Calculated properties

At the r2SCAN+rVV10 level, an orthorhombic (Pca2_1) Hf0.5Zr0.5O2(001) ferroelectric capacitor with W(110) electrodes at zero bias (8 cation planes thick, ordered alloy, bcc W strained to fit the film, abrupt single-domain model, polarization counted from cubic fluorite, polarized from bottom to top, with one added H atom in the top electrode, one per 79 Å², neutral cell, planes counted from the interface that the polarization points away from) (remark: not checked against measurements) shows a local band energy relative to EF in cation plane 1, with the defect minus without of 0.00 eV, a local band energy relative to EF in cation plane 2, with the defect minus without of 0.00 eV, a local band energy relative to EF in cation plane 3, with the defect minus without of 0.01 eV, a local band energy relative to EF in cation plane 4, with the defect minus without of 0.02 eV, a local band energy relative to EF in cation plane 5, with the defect minus without of 0.02 eV and a local band energy relative to EF in cation plane 6, with the defect minus without of 0.01 eV. At the r2SCAN+rVV10 level, a wurtzite AlN(0001) film sandwiched between two W(110) electrodes under short-circuit boundary conditions (8 cation planes thick, bcc W strained to fit the film, abrupt single-domain model, polarized from bottom to top, with one N vacancy in the layer of cation plane 5 from the bottom, one per 42 Å², neutral cell, planes counted from the interface that the polarization points away from) (remark: not checked against measurements) shows a local band energy relative to EF in cation plane 1, with the defect minus without of -0.12 eV, a local band energy relative to EF in cation plane 2, with the defect minus without of -0.63 eV, a local band energy relative to EF in cation plane 3, with the defect minus without of -1.15 eV, a local band energy relative to EF in cation plane 4, with the defect minus without of -1.65 eV, a local band energy relative to EF in cation plane 5, with the defect minus without of -2.02 eV and a local band energy relative to EF in cation plane 6, with the defect minus without of -1.32 eV. At the r2SCAN+rVV10 level, an orthorhombic (Pca2_1) Hf0.5Zr0.5O2(001) ferroelectric capacitor with Ti-terminated TiB2(0001) electrodes at zero bias (8 cation planes thick, ordered alloy, AlB2-type TiB2 strained to fit the film, abrupt single-domain model, polarization counted from cubic fluorite, polarized from bottom to top, with one O moved from the film's outermost layer into the electrode at the bottom interface, one per 79 Å², neutral cell, planes counted from the interface that the polarization points away from) (remark: not checked against measurements) shows a local band energy relative to EF in cation plane 1, with the defect minus without of 0.11 eV, a local band energy relative to EF in cation plane 2, with the defect minus without of 0.03 eV, a local band energy relative to EF in cation plane 3, with the defect minus without of 0.03 eV, a local band energy relative to EF in cation plane 4, with the defect minus without of 0.02 eV, a local band energy relative to EF in cation plane 5, with the defect minus without of 0.01 eV and a local band energy relative to EF in cation plane 6, with the defect minus without of 0.00 eV. According to r2SCAN+rVV10, an orthorhombic (Pca2_1) Hf0.5Zr0.5O2(001) ferroelectric capacitor with Ti-terminated TiN(111) electrodes at zero bias (8 cation planes thick, ordered alloy, rock-salt TiN strained to fit the film, abrupt single-domain model, polarization counted from cubic fluorite, polarized from bottom to top, with one added O atom between cation planes 5 and 6 from the bottom, one per 79 Å², neutral cell, planes counted from the interface that the polarization points away from) (remark: not checked against measurements; the added atom left the layer that it was put in; the film became distorted at an interface) has a local band energy relative to EF in cation plane 1, with the defect minus without of 0.00 eV, a local band energy relative to EF in cation plane 2, with the defect minus without of 0.03 eV, a local band energy relative to EF in cation plane 3, with the defect minus without of 0.05 eV, a local band energy relative to EF in cation plane 4, with the defect minus without of 0.06 eV, a local band energy relative to EF in cation plane 5, with the defect minus without of 0.05 eV and a local band energy relative to EF in cation plane 6, with the defect minus without of -0.02 eV. At the r2SCAN+rVV10 level, a shorted thin-film capacitor of wurtzite-structured Al0.67Sc0.33N(0001) with Ti-terminated TiN(111) as top and bottom electrodes (8 cation planes thick, ordered alloy with zigzag chains of the rarer cation, rock-salt TiN strained to fit the film, abrupt single-domain model, polarized from bottom to top, with one N vacancy in the layer of cation plane 2 from the bottom, one per 55 Å², neutral cell, planes counted from the interface that the polarization points away from) (remark: not checked against measurements; the electrode is strained by up to 5.6%) shows a local band energy relative to EF in cation plane 1, with the defect minus without of -0.08 eV, a local band energy relative to EF in cation plane 2, with the defect minus without of -0.48 eV, a local band energy relative to EF in cation plane 3, with the defect minus without of -0.36 eV, a local band energy relative to EF in cation plane 4, with the defect minus without of -0.31 eV, a local band energy relative to EF in cation plane 5, with the defect minus without of -0.24 eV and a local band energy relative to EF in cation plane 6, with the defect minus without of -0.16 eV.